Computed values

## SrLaAgSeS2 (001) [Cmcm], top layer a half-occupied layer of SrAgSe, then S, from the bulk band edges
HSE06 hybrid DFT results
ionization potential (IP): 5.8 eV

## Sr2Ru3O10 [P-1], (001) surface, ending in half a plane of O over half a plane of Ru, half a plane of O and Sr, from the bulk band edges
r2SCAN meta-GGA results
ionization potential (IP): 5.3 eV

## Hg2Cd2ZnTe5 [I-4m2], (1110) surface, ending in Hg2Cd2ZnTe5 over Hg2Cd2ZnTe5, from the bulk band edges
r2SCAN+rVV10 results
ionization potential (IP): 5.2 eV

## KZn(BH4)Cl2 (10-1) [P21/m], top layer Cl, then H and ZnBH2, from the bulk band edges
r2SCAN meta-GGA results
ionization potential (IP): 8.4 eV

## Ge7Si9 [Pm], (210) surface, ending in Ge7Si9 over Ge7Si9, from the bulk band edges
HSE06 hybrid DFT results
ionization potential (IP): 5.0 eV

## Ca4V2O9 (0001) [P-3c1], top layer Ca, then 3 O, from the bulk band edges
r2SCAN meta-GGA results
ionization potential (IP): 3.7 eV

## TbCuS2 (001) [P21/c], top layer a half-occupied layer of S, then Cu, from the bulk band edges
r2SCAN meta-GGA results
remark: 4f levels left out
ionization potential (IP): 5.4 eV

## Ba5Se4S (001) [Immm], top layer a half-occupied layer of BaS, then BaSe, from the bulk band edges
r2SCAN+rVV10 results
ionization potential (IP): 4.4 eV